DFT results

crystal  space group  method  excess enthalpy over a mechanical mixture of R3m MgCdTe2 and R3m MgZnTe2 [meV per atom]
magnesium zinc cadmium telluride Mg2ZnCdTe4  Pm  DFT (PBEsol)  1.770